DFT results

a Ga vacancy near the interface of Si3N4 on the polar faces of Al0.25Ga0.75N, 3.2 Å into the Al0.25Ga0.75N from interface 1, the metal face, (0001), of Al0.25Ga0.75N against Si3N4, at a site bonded to 4 N
functional: r²SCAN
remark: one site in one model; the same calculation in HSE06 missed its lab check
thermodynamic charge-state transition energy (0/-1) from the valence band top of Al₀.₂₅Ga₀.₇₅N: 1.12 eV
thermodynamic charge-state transition energy (-1/-2) from the valence band top of Al₀.₂₅Ga₀.₇₅N: 1.44 eV
thermodynamic charge-state transition energy (-2/-3) from the valence band top of Al₀.₂₅Ga₀.₇₅N: 1.90 eV

Ga vacancy near the interface of SiO₂ on the polar faces of Al₀.₂₅Ga₀.₇₅N, 0.8 Å into the Al0.25Ga0.75N from interface 1, the metal face, (0001), of Al0.25Ga0.75N against SiO2, at a site bonded to 3 N + 1 O
functional: TASK
remark: one site in one model; one charge is only metastable; the defect moves or rebonds away from this site; includes a wider rearrangement of the stack; not converged with the cell's size; the same calculation in HSE06 missed its lab check
thermodynamic charge-state transition energy (+4/+3) from the valence band top of Al₀.₂₅Ga₀.₇₅N: -0.96 eV

N replacing O near the interface between an Al₂O₃ overlayer and Al₀.₂₅Ga₀.₇₅N(0001), 0.7 Å into the amorphous Al2O3 from interface 1, the Ga face, (0001), of Al0.25Ga0.75N against Al2O3, at a site bonded to 2 Al + 1 Ga
functional: TASK
remark: one site in one model; one charge is only metastable; the glass itself may hold the carrier; the same calculation in HSE06 missed its lab check
thermodynamic charge-state transition energy (+3/+2) from the valence band top of Al₀.₂₅Ga₀.₇₅N: -0.38 eV
thermodynamic charge-state transition energy (+2/+1) from the valence band top of Al₀.₂₅Ga₀.₇₅N: -0.03 eV